Simulation summary

Formula	Space group	Case	Method	Remark	Result
orthorhombic ZnGeN2	Pna21	C on N's site, site 4a at 0.1 0.14 0.39	hybrid DFT (HSE06)	-	(0/-) acceptor level above the valence band 1.27 eV; (0/-) acceptor level below the conduction band 1.98 eV
TbTaO4	C2/c	interstitial Ta	DD-RSH-CAM	further charges may be stable; 4f levels left out	(5+/4+) transition level above the valence band 3.56 eV; (5+/4+) transition level below the conduction band 3.41 eV; (4+/3+) transition level above the valence band 3.82 eV; (4+/3+) transition level below the conduction band 3.15 eV; (3+/+) transition level above the valence band 4.45 eV; (3+/+) transition level below the conduction band 2.52 eV
BaGeTeO6	P-6c2	K on Ba's site	r2SCAN with HSE06 band edges	-	(0/-) acceptor level above the valence band 1.16 eV; (0/-) acceptor level below the conduction band 3.79 eV
zinc-blende ZnTe	-	aluminum atom occupying a zinc lattice site paired with an aluminum atom occupying a zinc lattice site	hybrid DFT (HSE06)	-	(2+/0) transition level above the valence band 1.74 eV; (2+/0) transition level below the conduction band 0.50 eV
cubic Sc2O3	Ia-3	F on O's site	hybrid DFT (HSE06)	-	(+/0) donor level above the valence band 5.38 eV; (+/0) donor level below the conduction band 0.34 eV; (0/-) acceptor level above the valence band 5.58 eV; (0/-) acceptor level below the conduction band 0.14 eV
zinc-blende CdS	F-43m, #216	nitrogen atom occupying a sulfur lattice site	hybrid DFT (HSE06)	-	(3+/2+) triple donor level above the valence band 0.27 eV; (3+/2+) triple donor level below the conduction band 1.84 eV; (0/-) acceptor level above the valence band 0.65 eV; (0/-) acceptor level below the conduction band 1.46 eV
MgCd3O4	P-43m	Tm on Cd's site	hybrid DFT (HSE06)	4f levels left out	(+/0) donor level above the valence band 1.80 eV; (+/0) donor level below the conduction band 0.03 eV
monoclinic HfZrO4	Pc, #7	titanium atom occupying a hafnium lattice site paired with an yttrium atom occupying a hafnium lattice site, an ordered alloy	hybrid DFT (HSE06)	-	(0/-) acceptor level above the valence band 0.73 eV; (0/-) acceptor level below the conduction band 4.86 eV; (-/2-) double acceptor level above the valence band 3.95 eV; (-/2-) double acceptor level below the conduction band 1.63 eV; (2-/3-) triple acceptor level above the valence band 5.26 eV; (2-/3-) triple acceptor level below the conduction band 0.32 eV
spinel Y2MgS4	-	native sulfur interstitial	r2SCAN with HSE06 band edges	-	(2+/+) double donor level above the valence band 0.35 eV; (2+/+) double donor level below the conduction band 2.43 eV; (+/0) donor level above the valence band 0.74 eV; (+/0) donor level below the conduction band 2.04 eV; (0/2-) transition level above the valence band 2.75 eV; (0/2-) transition level below the conduction band 0.04 eV
beta-GaSe	P63/mmc, #194	arsenic atom occupying a selenium lattice site	r2SCAN+rVV10 with HSE06 band edges	-	(0/-) acceptor level above the valence band 0.06 eV; (0/-) acceptor level below the conduction band 1.82 eV
MgSnAsP	I212121	Li on Mg's site	hybrid DFT (HSE06)	-	(0/-) acceptor level above the valence band 0.04 eV; (0/-) acceptor level below the conduction band 1.67 eV
rhombohedral MgZnSe2	R3m, #160	aluminum atom occupying a zinc lattice site	hybrid DFT (HSE06)	-	(+/0) donor level above the valence band 2.73 eV; (+/0) donor level below the conduction band 0.04 eV